First-principles data

With HSE06-D3(BJ)//r²SCAN+rVV10, we obtain for the etch step (*Si)GeH(OH)2 + H2O(g) → *SiH + GeH(OH)3(g) (H2O breaking the last Ge-Si back bond) on Si(111) capped by a monolayer of H, one on each topmost Si (lateral cell area of 1.15 nm²) (remark: not checked against measurements) an adsorption energy before reaction (negative if bound) of -0.38 eV, a reaction energy (from the separated reactants to the separated products) of 0.33 eV, a reaction energy (from the separated reactants to the adsorbed products, before desorption) of 0.03 eV and a desorption energy of the gaseous product of 0.30 eV.